First-principles data

Crystal & Space group & Method & Result \\
\hline
triclinic Mg$_{4}$IrSn & P$\bar{1}$, #2 & r2SCAN & average Bader charge of Mg 1.47 e; average Bader charge of Ir -3.17 e; average Bader charge of Sn -2.73 e \\
LiPd2In & I4/mmm & r2SCAN & average Bader charge of Li 0.86 e; average Bader charge of Pd -0.69 e; average Bader charge of In 0.52 e \\